Calculated properties

Crystal	Space group	Method	ρλ along the worst axis [×10⁻¹⁶ Ω m²]
Au6ZnGe2	No. 12	r²SCAN	13.6
Cr2MnPd9	No. 123	r²SCAN	13.5
CaMg4Cu2	No. 136	r²SCAN	16.2
Ir2PtZn6	No. 191	r²SCAN	12.5